Simulation summary

We ran transition-state theory on HSE06-D3(BJ)//r²SCAN+rVV10 on the reaction O-H* + GeCl4 → O-GeCl3* + HCl on amorphous SiO₂ with a methylated surface, used as a model of SiOCH, having 2.8 Si-CH₃ and 1.4 OH per square nanometer (1.45 nm² slab cell, gas phase at 10 Pa) (remark: r2SCAN+rVV10 missed its lab check on sticking probabilities; one patch of a glass that a learned potential made; the slab may have a lower form) and found that its log₁₀ of the net reaction rate per surface site (s⁻¹) at 150 °C, side reactions ignored is -6.8, its log₁₀ of the net reaction rate per surface site (s⁻¹) at 250 °C, side reactions ignored is -5.6, its log₁₀ of the net reaction rate per surface site (s⁻¹) at 350 °C, side reactions ignored is -4.8 and its log₁₀ of the net reaction rate per surface site (s⁻¹) at 450 °C, side reactions ignored is -4.1.